Calculations on Ba6Co5O15 in P1, No. 1 with r2SCAN+U yield a N_V (300 K) of 1.5e+20 cm^-3, an energy separation to the next valence band of the same spin of 0.08 eV and a separation of the valence-band edges of the two spin channels of 0.07 eV.